Computed values

According to r2SCAN with spin–orbit coupling, trigonal ordered W$_{0.25}$Mo$_{0.75}$Fe$_{2}$ (space group P3m1, no. 156) has a magnetic anisotropy constant K of -0.87 MJ/m³, a magnetocrystalline anisotropy (MCA) of -0.11 meV per magnetic atom and a total spin magnetisation (μ₀M_spin) of 1.59 T.
At the r²SCAN level, trigonal Ga$_{2}$Ru$_{3}$Sc (space group P$\bar{3}$m1, no. 164) shows a mean atomic volume of 14.3 Å^3/atom.
According to r²SCAN, Ga2Si2O7 (space group C2/m) has an electron effective mass m* along a direction tilted 14° from the reciprocal axis a* of 0.38 m₀, an effective electron mass in the b direction of 0.39 m₀ and an electron effective mass at 14° from the c axis of 0.46 m₀.
According to r2SCAN+rVV10, monoclinic LaRbSiSe$_{4}$ (space group P2$_{1}$/m, no. 11) has a hole mass along the b-axis of 0.24 m₀, a m$_{h}$ at 4° to [100] of 3.6 m₀ and a hole eff. mass (4° from ab-plane normal) of 13 m₀.
At the r²SCAN level, trigonal ZnGeTeO$_{6}$ (space group P312, no. 149) shows an occupation n_3d per Zn atom of 10, a centroid of the occupied Zn 3d PDOS (E$_{VBM}$ = 0) of -3.83 eV, an occupation n_4s per Ge atom of 0.6, a centroid of the occupied Ge 4s PDOS (E$_{VBM}$ = 0) of -7.56 eV, an occupation n_4p per Ge atom of 0.9 and a centroid of the occupied Ge 4p PDOS (E$_{VBM}$ = 0) of -4.48 eV.
According to r2SCAN+rVV10, orthorhombic Bi$_{3}$Ba$_{7}$N$_{2}$ (space group Cmmm, no. 65) has an abs(m$_{spin}$) on N (SOC) of 0.29 μ_B.
At the r2SCAN+rVV10 level, ZrP2O6F2 (space group P-3m1) shows a shear modulus G of 31.7 GPa, a Young modulus of 74.2 GPa, a Poisson's ratio ν of 0.17, a ρ of 3.24 g/cm^3, a bulk modulus (K) of 16.5 GPa and a universal anisotropy factor A$_{U}$ of 7.4.
At the r²SCAN level, tetragonal Cu$_{5}$ZrY$_{4}$ (space group P4/mmm, no. 123) shows a g(E$_{F}$) of 0.65 per eV per atom.
According to r²SCAN, LaWN3 (space group R3m) has a closest W–N contact distance of 1.87 Å and a closest La–N contact distance of 2.59 Å.
At the r2SCAN+U level, monoclinic Li$_{2}$Fe$_{3}$P$_{4}$O$_{14}$ (space group P2$_{1}$/c, no. 14) shows a spacing between the uppermost valence band and the next one of like spin of 0.04 eV.
At the r²SCAN level, tetragonal AuRh$_{2}$Mg$_{2}$Sc$_{5}$ (space group P4/mbm, no. 127) shows a density of states at the Fermi level with spin-orbit coupling of 0.88 per eV per atom.
At the r²SCAN level, monoclinic RhCd$_{2}$F$_{8}$ (space group C2/m, no. 12) shows a ΔH$_{f}$ of -2.13 eV atom⁻¹.